Simulation summary

According to r2SCAN+rVV10, a surface Al atom (bonded to 5 O; 0.7 Å below the adsorbate-free surface's top heavy atom) beside reacted GaMe3 (split into CH3Ga (on O) and 2 × CH3 (on Al)) on bare (0001) surface of α-Al2O3 (coverage 0.73 per nm²) (remark: other products may be lower) has a shortest bond length Al-O of 1.72 Å and a longest bond length Al-O of 2.12 Å.